Calculated properties

ZrAgAl in I4mm, (100) surface, 10.6 Å film by HSE06 -> work function 3.75 eV
Hf2S5SeSn, point defect In_Hf (next to 6 S) in a sheet, 1 out of 6 by HSE06 -> calculated widest gap near the Fermi level 1.376 eV, calculated gap between filled and empty levels 0.000 eV
Au4La in I4/mmm, (001) surface, 9.7 Å thin film by r2SCAN -> surface energy 0.85 J/m2
CdH3I3S in P1, 2D sheet, 1L by HISS (remark: doubtful) -> ionization potential 6.80 eV
Al5Co2 in P6_3/mmc, point defect Ni_Co (6-fold site), 1 out of 8 by PET-OMat-S (machine-learned potential) -> substitution energy -0.06 eV
Pt5Pd4 in Immm, (010) surface, 16.5 Å film by r2SCAN -> surface energy 2.08 J/m2
Ni2Au3CuSn6 in P-3m1, neutral Sn vacancy (site 1 of 3), 36-atom cell, from the pure elements by r2SCAN -> formation energy 1.32 eV
Ba2Bi2Zn in Cmc2_1 by HSE06 -> calculated widest gap near the Fermi level 0.315 eV, calculated gap between filled and empty levels 0.315 eV